First-principles data

[DFT-HSE06] hexagonal La₂O₃, nearest-neighbor F_{O}–Vac_{O} pair, charge -2, spin 3/2, on the O site with 6 La at a mean 2.73 Å and the O site with 4 La at a mean 2.39 Å, about Cs symmetry, nucleus: O with 4 La at 2.30 to 2.43 Å, 2.43 Å from the atom with the most spin, mean of 2 alike (remark: the ground state is unsure): ¹⁷O A_iso = -1.11 MHz, ¹⁷O anisotropic hfi parameter (A∥ − a)/2 = 1.04 MHz, ¹⁷O quadrupole coupling constant = -1.21 MHz, asymmetry parameter of the electric-field-gradient (EFG) tensor = 0.87, net unpaired spin inside the atomic Voronoi polyhedron = 0.124 electrons, s-projected spin magnetization within the atom's PAW sphere = 0.001 electrons
[DFT-r2SCAN] interstitial oxygen near the 4H-SiC(112̄0)/SiO₂ interface, 1.7 Å into the 4H-SiC from interface 2, bonded to 3 Si at charge +2, bonded to 1 C + 1 Si at charge -2 (remark: one site in one model; shallow levels aren't counted; includes a wider rearrangement of the stack; the defect moves or rebonds away from this site): thermodynamically stable charge state with EF at the 4H-SiC valence band maximum = 2 e, equilibrium charge state at EF = EC in 4H-SiC = -2 e
[DD-PBE0 on HSE06 geometries] cubic Y₂O₃, nearest-neighbor Hf_{Y}–Vac_{O} pair, charge 0, spin 1/2, on the Y site with 6 O at a mean 2.28 Å, about C1 symmetry, nucleus: Hf with 5 O at 2.06 to 2.23 Å, part of the defect, 4.1 Å from the atom with the most spin: net unpaired spin inside the atomic Voronoi polyhedron = 0.062 electrons
[HSE06 on r²SCAN+rVV10 geometries] SrHfO₃ (perovskite, 8 f.u.) with Zn-for-Hf substitution (×1) and O vacancy (×1), energetically preferred among sampled configurations, mechanically free, P1 structure (remark: not checked against measurements): calculated energy band gap = 3.77 eV
[RPBE//rev-vdW-DF2] surface reaction HCOOH_ads → COOH_ads + H_ads on Ir(111) with 3.9 × 10¹⁴ cm⁻² of preadsorbed CO, 1.03 nm² of surface per periodic cell (remark: not checked against measurements): surface reaction energy ΔE, each adsorbate in its own cell = -0.30 eV
[DFT-HSE06] HfSiO₄ (space group I4₁/amd), nearest-neighbor Si_{Hf}–Si_{Hf} pair, charge +3, spin 3/2, about C1 symmetry, nucleus: Hf with 8 O at 2.04 to 2.33 Å, 4.05 Å from the atom with the most spin (remark: the isotropic part lacks core polarization): isotropic hyperfine coupling constant of ¹⁷⁷Hf = -9.43 MHz, ¹⁷⁷Hf anisotropic hyperfine parameter b (A∥ = a + 2b) = -0.23 MHz
[r²SCAN on HSE06 geometries] zinc-blende GaP (space group F-43m), Ge on P's site, charge 0, spin 1/2, about C1 symmetry, nucleus: Ga with 3 P at 2.36 to 2.37 Å and 1 Ge at 2.38 Å, 2.38 Å from the atom with the most spin (remark: sensitive to the k-mesh): net unpaired spin inside the atomic Voronoi polyhedron = 0.000 electrons
[PBEsol ΔSCF on r²SCAN+rVV10 geometries] hydroxylated monoclinic ZrO2(-111), with 4.5 bridging OH per nm², C atom (bonded to 3 H and Al; C-Al 1.99 Å) of intact adsorbed AlMe2(OiPr), coverage 0.75 per nm² (remark: its lab check passed, but had no case like this; a bond of the surface opens): C 1s BE (vs. E_vac of the adsorbate-free surface, one-point calibration to experiment) = 288.12 eV